First-principles data

Al31C16SbSe8S8 in P1
functional: HSE06 with spin-orbit coupling
E_g^dir − E_g (HSE06+SOC): 0.38 eV